According to revTPSS, NbCs3O8 (I-42m) has a theoretical band gap of 2.9 eV.
According to r2SCAN+rVV10, HfGeTi2O8 (Pmm2) (-3% biaxial strain in the (001) plane) has a strain perpendicular to the (001) plane of 6.066 %.
According to optB88-vdW, Ba2Si3Ge (Imm2) has an average DOS within approximately ±0.2 eV of the Fermi level of 0.326 states/eV per atom.
At the EAM (force field) level, CuCoTa (Cmcm) shows a cell volume per atom of 13 Å3/atom.
According to PBE, SrIn2Si2 (I4/mmm) has a C33 of 64.91 GPa, a C44 of 20.80 GPa, a ν_VRH of 0.382, a polycrystalline longitudinal elastic wave velocity v_l of 3.587 km s⁻¹, a polycrystalline shear wave velocity of 1.566 km s⁻¹ and a Debye temperature from elastic wave velocities of 179.6 K.
According to PBE, Ti2CN (P4/mmm) (ε_[100] = -1.6%, uniaxial) (remark: without LO-TO splitting) has an ω_max(Γ) of 591 cm^-1.
At the PBE level, zinc manganite (ZnMn2O4) (Imma) (-1% equibiaxial strain in (001)) shows a total magnetic moment per atom of 0.3 Bohr magnetons per atom.
At the PET-OMat-S (machine-learned potential) level, Ni3Pd (Fm-3m) (6 GPa) shows a cell volume per atom of 12 Å3/atom.
At the PET-OMAD-S (machine-learned potential) level, YSc2AlN4 (P2/m) (-1.5% uniaxial strain along [010]) shows an E(ε) − E(0) of 2.636 meV atom⁻¹ and a uniaxial stress σ (positive in tension) of -5.133 GPa.
At the PBEsol level, TaLaMg2O6 (C2/m) (remark: doubtful) shows a hole effective mass m_h* harmonically averaged over directions of 1.711 mₑ.
At the PBEsol level, BiInLi2S4 (C2/m) shows a cell volume per atom of 20 Å3/atom.
According to SevenNet-0+D3(BJ) (machine-learned potential), Bi5AsSe4Te5 (P3m1) (remark: without LO-TO splitting) has an ω_max(Γ) of 173 cm^-1.
According to r²SCAN, Hf8N5 (P-4m2) (+3.6% axial strain along [001] at fixed cross-section) has an average nearest-neighbour interatomic distance of 2.230 Å, a min. Hf–1NN distance of 2.197 Å and a maximum first-shell Hf–neighbour separation r_max of 2.442 Å.
According to PET-OMAD-S (machine-learned potential), PbSnSSe (R3m) has a cell volume per atom of 26 Å3/atom.
According to LDA, NbTaLi2O6 (R3) (strained +2.25% in shear between [11-20] and [0001]) has an effective mass of electrons of 1.05 mₑ.
According to MACE-MPA-0 (machine-learned potential), RuTi2Sr3O9 (P4/mmm) has a cell volume per atom of 12 Å3/atom.
At the GLLB-SC level, MgHfAs2 (I-42d) shows a hole effective mass m_h* harmonically averaged over directions of 1.499 mₑ.
At the PBE level, Zn2HgMgS4 (P3m1) shows a hole effective mass m_h* harmonically averaged over directions of 0.454 mₑ.
According to HSE06@PBE, MgCdS2 (R-3m) (at 4 GPa) has a theoretical lowest direct bandgap of 2.643 eV.
At the PET-OMAD-S (machine-learned potential) level, TaScLi2Te4 (P2/m) shows a cell volume per atom of 23 Å3/atom.
According to r2SCAN+D3(BJ), PdPtTe2S2 (Pm) (-1.6% equibiaxial strain in (001)) has a cell volume per atom of 21 Å3/atom.
According to PBEsol, NiPtFeMn (Pmmm) (ε_[001] = -3%, uniaxial) has an average DOS within approximately ±0.4 eV of the Fermi level of 0.925 states/eV per atom, a highest spin magnetic moment among all atomic sites of 3.094 μ_B, an E(ε) − E(0) of 7.079 meV atom⁻¹ and a uniaxial stress σ (positive in tension) of -5.788 GPa.
At the PBE level, Zn3Cd2Se2Te3 (R3m) shows a C33 of 80.16 GPa, a C44 of 16.22 GPa, a ν_VRH of 0.311, a polycrystalline longitudinal elastic wave velocity v_l of 3.542 km s⁻¹, a polycrystalline shear wave velocity of 1.853 km s⁻¹ and a Debye temperature from elastic wave velocities of 199.5 K.
At the PBE+U level, Mn2ScSr5O10 (I4/mmm) shows a formation enthalpy of -2.8 eV/atom.